{"formula": "CsNd3Te4", "sg": "P63/mmc, no. 194", "xc": "r2SCAN+rVV10", "remark": "4f levels left out", "calculated energy band gap [eV]": 0.00}
{"formula": "Rb6K12Tm5IrV12O48", "sg": "P-31m, no. 162", "xc": "HSE06", "remark": "4f levels left out", "calculated energy band gap [eV]": 3.24}
{"formula": "CsAlGeO4", "sg": "P21", "xc": "HSE06", "calculated energy band gap [eV]": 5.55}
{"formula": "TlLa15O24", "sg": "R-3, no. 148", "xc": "r²SCAN", "calculated energy band gap [eV]": 2.71}